{"formula": "cubic TiW(111) [bcc (111)] grown on cubic silver(111)", "xc": "r2SCAN+rVV10", "work of separation per unit area [J/m²]": 2.71, "minimum interfacial distance [Å]": 2.68, "work function difference (TiW minus Ag) [eV]": -1.23}
{"formula": "trigonal Ge2As2Te5(0001) grown on hexagonal cadmium sulfide (0001)A", "xc": "r2SCAN+rVV10", "work of separation per unit area [J/m²]": 0.39, "minimum interfacial distance [Å]": 3.15, "interfacial dipole energy [eV]": -0.52}
{"formula": "hexagonal erbium(0001) grown on cubic lanthanum dihydride (111)", "xc": "r2SCAN+rVV10", "work of separation per unit area [J/m²]": 1.65, "minimum interfacial distance [Å]": 2.22, "work function difference (Er minus LaH2) [eV]": 0.85}
{"formula": "silver(001) coating on bismuth oxide (010)", "xc": "r2SCAN+rVV10", "remark": "this method failed a lab check: a work of adhesion's change between two substrates", "interface separation energy [J/m²]": 0.65, "work of adhesion (capped at twice the metal surface energy) [J/m²]": 0.65, "θc [deg]": 120}
{"formula": "tungsten(100) (Pm-3n) grown on cubic terbium nitride (100)", "xc": "r2SCAN+rVV10", "remark": "this method failed a lab check: work of separation", "work of separation per unit area [J/m²]": 3.63}
{"formula": "tetragonal dicobalt boride (211) grown on rhombohedral LiPb(10-11)", "xc": "r2SCAN+rVV10", "work of separation per unit area [J/m²]": 2.11, "minimum interfacial distance [Å]": 2.60, "work function difference (Co2B minus LiPb) [eV]": 0.98}
{"formula": "indium(101) coating on rutile-type titanium dioxide (101)", "xc": "r2SCAN+rVV10", "remark": "this method failed a lab check: a work of adhesion's change between two substrates", "interface separation energy [J/m²]": 0.63, "work of adhesion (capped at twice the metal surface energy) [J/m²]": 0.63, "θc [deg]": 77}
{"formula": "Fm-3m Co2MnGa(110) on Fd-3m LaPt2(110)", "xc": "r2SCAN+rVV10", "work of separation per unit area [J/m²]": 3.17, "minimum interfacial distance [Å]": 2.54, "work function difference (Co2MnGa minus LaPt2) [eV]": 1.48}
{"formula": "hexagonal aluminum nitride (10-10) grown on rhombohedral boron subphosphide (0001)", "xc": "r2SCAN+rVV10", "work of separation per unit area [J/m²]": 4.14, "minimum interfacial distance [Å]": 1.53, "interfacial dipole energy [eV]": -1.44}
{"formula": "cubic barium zirconate (110) grown on cubic magnesium phosphide (110)", "xc": "r2SCAN+rVV10", "work of separation per unit area [J/m²]": 1.91, "minimum interfacial distance [Å]": 1.92, "interfacial dipole energy [eV]": -0.97}
{"formula": "orthorhombic Pd3Te2(010) grown on cubic YbHg(100)", "xc": "r2SCAN+rVV10", "work of separation per unit area [J/m²]": 2.48, "minimum interfacial distance [Å]": 2.81, "work function difference (Pd3Te2 minus YbHg) [eV]": 1.64}
{"formula": "iron(110) coating on rutile-type germanium dioxide (100)", "xc": "r2SCAN+rVV10", "remark": "the interface didn't stay intact; this method failed a lab check: a work of adhesion's change between two substrates", "interface separation energy [J/m²]": 1.99, "work of adhesion (capped at twice the metal surface energy) [J/m²]": 1.99, "θc [deg]": 107}
{"formula": "tetragonal PdHg(110) grown on tetragonal niobium tetratelluride (100)", "xc": "r2SCAN+rVV10", "work of separation per unit area [J/m²]": 1.00, "minimum interfacial distance [Å]": 2.70, "work function difference (PdHg minus NbTe4) [eV]": -0.42}
{"formula": "AgMg(110) coating on Sn-terminated titanium tin carbide (0001)", "xc": "r2SCAN+rVV10", "interface separation energy [J/m²]": 1.90, "work of adhesion (capped at twice the metal surface energy) [J/m²]": 1.90, "θc [deg]": 42, "vertical distance across the interface [Å]": 2.47}
{"formula": "P4/mbm YB4(100) on Cmcm CaAg(010)", "xc": "r2SCAN+rVV10", "work of separation per unit area [J/m²]": 2.00, "minimum interfacial distance [Å]": 2.26, "work function difference (YB4 minus CaAg) [eV]": 1.04}
{"formula": "titanium dioxide (101) (I41/amd) grown on cubic lanthanum aluminate (110)", "xc": "r2SCAN+rVV10", "work of separation per unit area [J/m²]": 1.64, "minimum interfacial distance [Å]": 1.88, "interfacial dipole energy [eV]": 1.00}